Calculated properties

interstitial C at the B20 CoSi(001)/Ti-terminated TiN(111) interface, one solute atom per 1.15 nm², matched at 6:15 surface cells, rotated by 0°, TiN strained by 1.5% and -2.4% by DFT (r2SCAN) (remark: not checked against measurements; an idealized interface, with no sites tried inside the TiN; the host has moments that may be an artifact; the interface was relaxed in a higher electronic state; the conductor would break within itself first) => free-surface segregation energy from an interstitial site in bulk CoSi (negative if bound) (solute on the TiN fracture surface) -4.46 eV
interstitial H at the coincidence interface of B20 CoSi(001) with Ta-terminated WC-type TaN(0001), one solute atom per 1.54 nm², matched at 8:21 surface cells, rotated by 0°, TaN strained by -0.5% and -1.5% by DFT (r2SCAN) (remark: not checked against measurements; an idealized interface, with no sites tried inside the TaN; the host has moments that may be an artifact; the interface was relaxed in a higher electronic state; the conductor would break within itself first) => free-surface segregation energy from an interstitial site in bulk CoSi (negative if bound) (solute on the CoSi fracture surface) -1.26 eV